DFT results

When a Ca atom occupying a Hf lattice site paired with a Cu interstitial in m-hafnium oxide (charge 0, spin 1/2, about C1 symmetry, nucleus: O with 1 Cu at 1.90 Å, 2 Hf at 2.05 to 2.13 Å and 1 Ca at 2.32 Å, 1.9 Å from the atom with the most spin) is calculated with DD-PBE0 on HSE06 geometries, the ¹⁷O Fermi contact term is -33.9 MHz, the electron–nuclear dipolar coupling constant T for ¹⁷O (A∥ = A_iso + 2T) is -16.3 MHz, the electric quadrupole interaction constant eQV_zz/h of O-17 is -3.64 MHz and the net spin within the atom's Voronoi cell is 0.091 electrons.